Q: What does LAK on r2SCAN geometries give for a Ga atom (bonded to 4 O; 3.72 Å from the defect) at an O vacancy holding two H (charge 0; as two H on metals; the missing O was bonded to 1 In, 1 Ga and 2 Zn; nearest metals Ga at 1.9 Å, Zn at 2.1 Å, Zn at 3.1 Å, In at 3.3 Å and In at 3.4 Å) in InGaZnO4 quenched into the amorphous state at 270 K ps⁻¹ (remark: such values missed their lab check; a learned potential made the glass; includes a lasting rearrangement of the glass)?
A: The quadrupole coupling C_Q of ⁷¹Ga is 22.0 MHz.

Q: What does HSE06 on r2SCAN geometries give for a Ga atom (bonded to 5 O at 1.87 to 2.07 Å) in a-Ga2O3 (defect-free quenched configuration #4) (remark: such values missed their lab check; a learned potential made the glass)?
A: The quadrupole coupling C_Q of ⁷¹Ga is -16.1 MHz.